Simulation summary

compound & space group & method & calculated band gap [eV] \\
\hline
Ba₂CaAs₂ & P2₁/c, No. 14 & HSE06 & 2.1 \\